Calculated properties

Pt2Se3Te (P1)
functional: HSE06+D3(BJ)
computed band gap: 0.00 eV